Computed values

Calculations on the C–Ge complex (C_Si–Ge_Si) in quartz (silicon dioxide) (P3221) (charge 0, C1 symmetry, local vibrational mode: the 4th highest of 5, in a phonon gap) with r2SCAN yield a kinetic energy distribution (KED) fraction for the more strongly contributing of 2 O atoms located 1.40 Å from the defect C of 0.27, a kinetic energy distribution (KED) fraction for the C atom in the defect of 0.20, a modal KE fraction (nearby Si, maximum of 3 values) of 0.15, a modal KE fraction (O neighbour, 1.39 Å from defect C) of 0.12, a modal KE fraction (O neighbour, 1.38 Å from defect C) of 0.09 and a squared amplitude of the normalised mass-weighted eigenvector on a nearby Si atom (2nd largest value among 3 such atoms) of 0.06.
Calculations on the isolated neutral Rb–Ba diatomic system (zero of energy at infinitely separated atoms, lowest electronic state obtained) with scalar-relativistic r²SCAN (remark: not checked against measurements) yield an interaction energy ΔE_int at 0.35 Å of 8051.9 eV, an interaction energy ΔE_int at 0.4 Å of 5510.7 eV, an interaction energy ΔE_int at 0.45 Å of 3928.5 eV, an interaction energy ΔE_int at 0.5 Å of 2908.5 eV, an interaction energy ΔE_int at 0.6 Å of 1695.7 eV and an interaction energy ΔE_int at 0.7 Å of 1005.8 eV.
With LDA, we obtain for wurtzite AlN alloyed with Li and Hf at 4.17% and 8.33% of the cation sites, respectively (stress-free, Al42Hf4Li2N48 SQS supercell, one configuration) an ε⊥^S (static, E ⊥ c) of 8.67 and a clamped static relative permittivity along the c axis of 10.93.
Calculations on the migration of a substitutional Zr impurity atom into a neighboring V_Ru in Ru (ruthenium metal) (P63/mmc) (d = 2.64 Å, Δ(x, y, z) = (0.33, 0.67, 0.5) in fractional coordinates) with PBEsol + a wind-force scattering model (remark: the same calculation in r2SCAN missed its lab check; its sign is often wrong in transition metals) yield an electron-wind parameter K = ρZ_wind for I ∥ jump vector, counted negative when the wind drives the atom along the electron flow of 75 μΩ cm.
Calculations on the H–H complex (H_i–H_i) in hexagonal boron nitride (at the measured lattice, charge +1, spin 1/2, about Cs symmetry, nucleus: B with 1 H at 1.34 Å and 3 N at 1.46 to 1.56 Å, 1.34 Å from the atom with the most spin) with HSE06 (remark: this charge is never the stable one) yield a ¹¹B quadrupolar coupling constant CQ of -1.49 MHz, a quadrupolar asymmetry parameter ηQ of 0.62, a spin density integrated over the atom's Voronoi cell of 0.048 electrons, a Ns↑ − Ns↓ in the atom's PAW sphere of 0.001 electrons and a Np↑ − Np↓ in the atom's PAW sphere of 0.060 electrons.
With PBEsol, we obtain for C diffusion along the Σ = 5 symmetrical [001] tilt boundary on the (310) plane in body-centred cubic Nb (remark: the same calculation in r2SCAN missed its lab check) an Ea along [001], with any defect formation energy included of 1.60 eV, an Ea along [1-30], with any defect formation energy included of 1.60 eV, an activation energy in the easiest direction minus the bulk value of 0.16 eV and a ΔQ + E_seg for the direction of lowest activation energy, with ΔQ = Qgb − Q_bulk of -1.17 eV.
Calculations on breakdown of Al(CH2CHCH2)I2 already adsorbed on Al/Rh-terminated RhAl(110) into AlI2* and CH2CHCH2* with harmonic transition-state theory on rev-vdW-DF2 (remark: this method missed its lab check on barriers; a pose with a barely broken bond is lower) yield a log10 of the reverse reaction rate per site in s⁻¹ at unit coverages and 300 °C of 4.7.
With rev-vdW-DF2//r²SCAN+rVV10, we obtain for a β-Si3N4(10-10) slab, initially clean, following replacement of nitrogen by fluorine (2.3 N nm⁻², 3 F for each) (surface unit cell of 1.32 nm²) (remark: a rebuilt layer, which a real surface needn't reach) a vacuum-level shift ΔE_vac from the unmodified surface, with the slab-interior potential as reference of 0.84 eV.